Computed values

HISS run on Ga vacancy near the amorphous SiO₂/amorphous InGaZnO₄ interface, 2.6 Å into the amorphous InGaZnO4 from interface 1 (remark: one site in one model; shallow levels aren't counted; the defect moves or rebonds away from this site; includes a wider rearrangement of the stack) finished: stable defect charge at EF − EV = 0, with EV that of a-InGaZnO₄ = 3 e, stable defect charge for the Fermi level at the bottom of the conduction band of amorphous InGaZnO₄ = -3 e